Simulation summary

| compound | symmetry | case | method | remark | result | observed |
|---|---|---|---|---|---|---|
| FeCoTe2 | - | freestanding sheet, +0.75% in-plane biaxial strain | PBEsol | doubtful | density of states N(E) averaged over approximately E_F ± 0.4 eV 0.854 states/eV per atom | - |
| trigonal Nb4CP3 | P3m1, No. 156 | point defect V(Nb)^0 (site 6 of 8), 48-site supercell | r2SCAN | - | average outward relaxation of the first-neighbor shell around the defect -0.187 Å; largest displacement magnitude among host-lattice atoms 0.218 Å | - |
| monoclinic InGaS3 | C2/m, No. 12 | - | r2SCAN+rVV10 | doubtful: it includes the strain energy of another functional's geometry | formation energy -0.8 eV per atom | - |
| Sn3GeS2Se6 | - | freestanding sheet | PBE | doubtful: it includes the strain energy of another functional's geometry | mixing energy relative to isostructural Sn2SSe3 and Ge2SSe3 sheets 10.40 meV/atom | - |
| (110)-oriented orthorhombic SnSeS surface | Imma, No. 74 | slab thickness = 10.6 Å | revPBE+D3(BJ) | doubtful: it includes the strain energy of another functional's geometry | γ_surf 0.6 J/m^2 | - |
| δ-gallium(II) selenide | P63mc, No. 186 | freestanding sheet, 3 monolayers | PBE+D3(BJ) | - | EA 4.1 eV | GaSe (phase not stated): electron affinity 3.35 eV |
| monoclinic Bi3SbTe6 | Cm, No. 8 | freestanding sheet, 1L | HSE06+D3(BJ) | - | ionization energy 5.6 eV | - |
| monoclinic PdTa2S4Se2 | Cm, No. 8 | point defect Hf(Ta) (next to 3 S and 4 Se), 16.7% Hf doping | optB88-vdW | doubtful | density of states N(E) averaged over approximately E_F ± 0.4 eV 0.196 states/eV per atom | - |
| monoclinic Mo2WS6 | Cm, No. 8 | - | GW (G₀W₀@PBE) | - | theoretical energy band gap 1.2 eV | - |
| (11-20)-oriented lonsdaleite germanium surface | - | hydrogen-terminated film, 12.0 Å thick | WC | - | theoretical energy band gap 1.0 eV | - |
| YScInN3 | I4mm | (110) surface, 7.0 Å film | PBEsol | - | ionization energy 3.7 eV | - |
| orthorhombic HfTiN | Cmmm, No. 65 | - | PBEsol | - | formation energy -1.4 eV per atom | - |
| Ti3SeS2 | P-6m2 | Hf substituting for Ti (next to 3 S and 3 Se), 1 in 12 | GFN1-xTB (tight binding) | - | density of states N(E) averaged over approximately E_F ± 0.4 eV 2.611 states/eV per atom | - |
| Mg3ZnO4 | C2/m | (010) surface, 7.5 Å film | PBEsol | - | theoretical energy band gap 1.3 eV | - |
| RuIrSi4 | R-3m | (11-20) surface, 7.7 Å film | LDA | doubtful: it includes the strain energy of another functional's geometry | γ_surf 1.8 J/m^2 | - |
| triclinic ordered Si0.5Sn0.5 | P1, No. 1 | point defect V(Sn)^0 (site 4 of 4), silicon-rich, 32 atoms/cell | PET-MAD-S 1.6 (machine-learned potential) | - | E_form 1.4 eV | - |